Calculated properties

| Compound | Space group | Functional | Reflectance (λ = 450 nm) [%] | Reflectance (λ = 550 nm) [%] | Reflectance (λ = 633 nm) [%] | Reflectance (λ = 650 nm) [%] |
|---|---|---|---|---|---|---|
| YRhBi | Pnma | DFT (r2SCAN) | 43 | 42 | 43 | 43 |
| Zn4GaAl | F-43m | DFT (r2SCAN) | 91 | 93 | 93 | 92 |
| La2Pd3ZnSn4 | P-4m2 | DFT (r2SCAN) | 45 | 49 | 53 | 53 |
| MnFeZn2 | I4/mmm | DFT (r2SCAN) | 48 | 51 | 53 | 54 |
| ordered Sr0.5Ca0.5NiP | P-3m1 | DFT (r2SCAN) | 43 | 48 | 52 | 54 |
| Ta3Al2N | P4132 | DFT (r2SCAN) | 47 | 54 | 55 | 55 |
| LaPd6Si6 | Ibam | DFT (r2SCAN) | 48 | 51 | 50 | 50 |
| LaNiRhSi2 | I-4m2 | DFT (r2SCAN) | 43 | 42 | 43 | 44 |